amorphous ternary oxide containing gallium and zinc in a mole ratio of 5 to 1, O atom (bonded to 3 Ga; to 4 Ga without the defect; 3.52 Å from the defect) at an O vacancy holding two H (charge +2; as one H on metal and a hydroxyl; the missing O was bonded to 3 Ga; nearest metals Ga at 1.6 Å, Ga at 2.6 Å, Ga at 3.0 Å, Ga at 3.3 Å and Ga at 3.3 Å) by r²SCAN (remark: not checked against measurements; a learned potential made the glass; without the cell's charged background, about 0.2 eV higher per unit of positive charge; with the core hole its sign may differ) → initial-state O 1s binding-energy shift (relative to its element's mean in the defect-free film) 0.23 eV, initial-state O 1s binding-energy shift (relative to the same atom without the defect) -0.06 eV
low-density a-InGaZnO₄ (ρ = 4.75 g/cm³), O atom (bonded to 2 In, 1 Ga and 1 Zn; to 1 In, 1 Ga and 1 Zn without the defect; 3.09 Å from the defect) at an O vacancy (charge 0; the missing O was bonded to 2 In and 1 Ga; nearest metals Ga at 1.4 Å, In at 2.0 Å, In at 2.0 Å, Ga at 3.1 Å and Zn at 3.1 Å) by r²SCAN (remark: not checked against measurements; a learned potential made the glass; with the core hole its sign may differ) → initial-state O 1s binding-energy shift (relative to its element's mean in the defect-free film) -0.37 eV, initial-state O 1s binding-energy shift (relative to the same atom without the defect) -0.38 eV
amorphous In-Zn oxide (In:Zn = 1:5), O atom (bonded to 4 Zn; 3.33 Å from the defect) at an O vacancy with one H 2.6 Å away (charge +1; as H on metal; the missing O was bonded to 1 In and 3 Zn; the metals nearest to the vacant site are Zn at 2.4 Å, Zn at 2.6 Å, Zn at 2.7 Å, In at 2.9 Å and Zn at 3.1 Å) by r²SCAN (remark: not checked against measurements; a learned potential made the glass; includes a lasting rearrangement of the glass; without the cell's charged background, about 0.2 eV higher per unit of positive charge; with the core hole its sign may differ) → initial-state O 1s binding-energy shift (relative to its element's mean in the defect-free film) 0.91 eV, initial-state O 1s binding-energy shift (relative to the same atom without the defect) 0.36 eV
amorphous In-Zn oxide (In:Zn = 5:1), O atom (bonded to 3 In and 1 Zn; 3.51 Å from the defect) at an O vacancy holding one H (charge -1; as H on metal; the missing O was bonded to 4 In; nearest metals In at 1.7 Å, In at 2.4 Å, In at 2.4 Å, In at 2.8 Å and Zn at 3.4 Å) by r²SCAN (remark: not checked against measurements; a learned potential made the glass; metals trap two of the electrons, and in HSE06 such forms are almost never as stable as charge +1; without the cell's charged background, about 0.2 eV higher per unit of positive charge; with the core hole its sign may differ) → initial-state O 1s binding-energy shift (relative to its element's mean in the defect-free film) 0.03 eV, initial-state O 1s binding-energy shift (relative to the same atom without the defect) 0.20 eV
a-InGaZnO (In:Ga:Zn = 2:1:2), O atom (bonded to 2 In and 2 Zn; 3.15 Å from the defect) at an O vacancy with one H 2.3 Å away (charge -1; as H on metal; the missing O was bonded to 2 In and 1 Zn; the metals nearest to the vacant site are In at 1.6 Å, In at 1.8 Å, Zn at 2.3 Å, Zn at 2.8 Å and Zn at 3.3 Å) by r²SCAN (remark: not checked against measurements; a learned potential made the glass; metals trap two of the electrons, and in HSE06 such forms are almost never as stable as charge +1; without the cell's charged background, about 0.2 eV higher per unit of positive charge; with the core hole its sign may differ) → initial-state O 1s binding-energy shift (relative to its element's mean in the defect-free film) -0.18 eV, initial-state O 1s binding-energy shift (relative to the same atom without the defect) 0.11 eV
a-InGaZnO (In:Ga:Zn = 4:2:3), O atom (bonded to 2 In and 1 Zn; 2.65 Å from the defect) at an O vacancy with one H 2.2 Å away (charge -1; as H on metal; the missing O was bonded to 1 In, 1 Ga and 2 Zn; the metals nearest to the vacant site are Zn at 1.4 Å, Ga at 1.5 Å, Zn at 2.0 Å, In at 2.4 Å and Zn at 3.4 Å) by r²SCAN (remark: not checked against measurements; a learned potential made the glass; it may ionize in a larger cell; metals trap two of the electrons, and in HSE06 such forms are almost never as stable as charge +1; without the cell's charged background, about 0.2 eV higher per unit of positive charge; with the core hole its sign may differ) → initial-state O 1s binding-energy shift (relative to its element's mean in the defect-free film) -0.39 eV, initial-state O 1s binding-energy shift (relative to the same atom without the defect) -0.11 eV
a-InGaZnO (In:Ga:Zn = 4:1:1), O atom (bonded to 1 In and 3 Ga; 3.91 Å from the defect) at interstitial H (charge -1; as H on metal; nearest metals In at 1.9 Å, In at 2.0 Å, In at 2.7 Å, In at 2.9 Å and In at 3.5 Å) by r²SCAN (remark: not checked against measurements; a learned potential made the glass; usually not the lowest form at this charge; without the cell's charged background, about 0.2 eV higher per unit of positive charge; with the core hole its sign may differ) → initial-state O 1s binding-energy shift (relative to its element's mean in the defect-free film) 0.80 eV, initial-state O 1s binding-energy shift (relative to the same atom without the defect) 0.01 eV
amorphous ternary oxide containing indium and gallium in a mole ratio of 3 to 1, O atom (bonded to 3 In; 2.82 Å from the defect) at an O vacancy holding one H (charge +1; as H on metal; the missing O was bonded to 4 In; nearest metals In at 2.0 Å, In at 2.2 Å, In at 2.4 Å, In at 2.6 Å and In at 3.3 Å) by r²SCAN (remark: not checked against measurements; a learned potential made the glass; without the cell's charged background, about 0.2 eV higher per unit of positive charge; with the core hole its sign may differ) → initial-state O 1s binding-energy shift (relative to its element's mean in the defect-free film) 0.50 eV, initial-state O 1s binding-energy shift (relative to the same atom without the defect) 0.29 eV
a-InGaZnO (In:Ga:Zn = 3:2:1), O atom (bonded to 2 In and 1 Ga; 2.35 Å from the defect) at interstitial H (charge -1; as a hydroxyl; nearest metals Ga at 2.4 Å, Ga at 2.5 Å, In at 2.6 Å, In at 2.9 Å and Ga at 3.3 Å) by r²SCAN (remark: not checked against measurements; a learned potential made the glass; metals trap two of the electrons, and in HSE06 such forms are almost never as stable as charge +1; without the cell's charged background, about 0.2 eV higher per unit of positive charge; with the core hole its sign may differ) → initial-state O 1s binding-energy shift (relative to its element's mean in the defect-free film) -0.82 eV, initial-state O 1s binding-energy shift (relative to the same atom without the defect) 0.10 eV
a-InGaZnO (In:Ga:Zn = 10:1:1), O atom (neighbours Ga at 1.86 Å (which has 4 O), In at 2.03 Å (5 O), In at 2.10 Å (6 O)), defect-free, quenched sample 7 by r²SCAN (remark: not checked against measurements; a learned potential made the glass) → initial-state O 1s binding-energy shift (relative to its element's mean in the defect-free film) -0.03 eV
a-InGaZnO (In:Ga:Zn = 1:1:2), O atom (bonded to 2 In and 1 Ga; 3.91 Å from the defect) at interstitial H (charge -1; as a hydroxyl; nearest metals Ga at 2.3 Å, Zn at 2.4 Å, In at 3.0 Å, Ga at 3.1 Å and In at 3.1 Å) by r²SCAN (remark: not checked against measurements; a learned potential made the glass; it may ionize in a larger cell; metals trap two of the electrons, and in HSE06 such forms are almost never as stable as charge +1; without the cell's charged background, about 0.2 eV higher per unit of positive charge; with the core hole its sign may differ) → initial-state O 1s binding-energy shift (relative to its element's mean in the defect-free film) -0.04 eV, initial-state O 1s binding-energy shift (relative to the same atom without the defect) 0.08 eV
amorphous ternary oxide containing indium and gallium in a mole ratio of 1 to 2, O atom (bonded to 1 In and 2 Ga; 2.42 Å from the defect) at interstitial H (charge +1; as a hydroxyl; nearest metals Ga at 2.5 Å, In at 2.6 Å, Ga at 2.7 Å, Ga at 2.8 Å and In at 3.2 Å) by r²SCAN (remark: not checked against measurements; a learned potential made the glass; without the cell's charged background, about 0.2 eV higher per unit of positive charge; with the core hole its sign may differ) → initial-state O 1s binding-energy shift (relative to its element's mean in the defect-free film) 0.18 eV, initial-state O 1s binding-energy shift (relative to the same atom without the defect) 0.23 eV
amorphous In-Zn oxide (In:Zn = 1:3), O atom (bonded to 4 Zn; 3.96 Å from the defect) at interstitial H (charge -1; as a hydroxyl; nearest metals Zn at 2.5 Å, In at 2.5 Å, Zn at 2.6 Å, In at 2.7 Å and Zn at 2.7 Å) by r²SCAN (remark: not checked against measurements; a learned potential made the glass; it may ionize in a larger cell; metals trap two of the electrons, and in HSE06 such forms are almost never as stable as charge +1; without the cell's charged background, about 0.2 eV higher per unit of positive charge; with the core hole its sign may differ) → initial-state O 1s binding-energy shift (relative to its element's mean in the defect-free film) 0.09 eV, initial-state O 1s binding-energy shift (relative to the same atom without the defect) -0.03 eV
amorphous ternary oxide containing indium and gallium in a mole ratio of 2 to 1, O atom (bonded to 4 In; 2.29 Å from the defect) at an O vacancy (charge +2; the missing O was bonded to 2 In and 1 Ga; nearest metals Ga at 2.0 Å, In at 2.0 Å, In at 2.5 Å, In at 3.4 Å and In at 3.4 Å) by r²SCAN (remark: not checked against measurements; a learned potential made the glass; without the cell's charged background, about 0.2 eV higher per unit of positive charge; with the core hole its sign may differ) → initial-state O 1s binding-energy shift (relative to its element's mean in the defect-free film) 0.60 eV, initial-state O 1s binding-energy shift (relative to the same atom without the defect) 0.66 eV
a-InGaZnO (In:Ga:Zn = 3:1:2), O atom (bonded to 3 In and 1 Ga; 3.41 Å from the defect) at interstitial H (charge -1; as H on metal; nearest metals Ga at 1.7 Å, In at 1.9 Å, In at 2.3 Å, Zn at 3.2 Å and Ga at 3.5 Å) by r²SCAN (remark: not checked against measurements; a learned potential made the glass; usually not the lowest form at this charge; without the cell's charged background, about 0.2 eV higher per unit of positive charge; with the core hole its sign may differ) → initial-state O 1s binding-energy shift (relative to its element's mean in the defect-free film) -0.35 eV, initial-state O 1s binding-energy shift (relative to the same atom without the defect) 0.03 eV
Ga₂O₃ in the amorphous state, O atom (bonded to 3 Ga; to 4 Ga without the defect; 3.93 Å from the defect) at interstitial H (charge -1; as a hydroxyl; nearest metals Ga at 2.4 Å, Ga at 2.5 Å, Ga at 2.7 Å, Ga at 3.3 Å and Ga at 3.3 Å) by r²SCAN (remark: not checked against measurements; a learned potential made the glass; metals trap two of the electrons; includes a lasting rearrangement of the glass; without the cell's charged background, about 0.2 eV higher per unit of positive charge; with the core hole its sign may differ) → initial-state O 1s binding-energy shift (relative to its element's mean in the defect-free film) -0.01 eV, initial-state O 1s binding-energy shift (relative to the same atom without the defect) 0.58 eV